DFT results

HSE06 ΔSCF gives a Si atom (bonded to 3 O at 1.63 to 1.70 Å and 1 Al at 2.53 Å; bonded to the added Al; at the interface) at an O vacancy with 2 Al in place of Hf and Zr beside it (charge -2; 1.0 Å into the orthorhombic Hf0.5Zr0.5O2 from the interface) in a stack of orthorhombic Hf0.5Zr0.5O2(100) on amorphous SiO2 (remark: atoms' shifts narrowly missed their lab check; one small model of the interface; the alloy is an ordered stand-in; the frozen core made Si's shifts 12% too large in test molecules) a Si 2p binding energy shift relative to the average inside the defect-free amorphous SiO2 of -2.09 eV.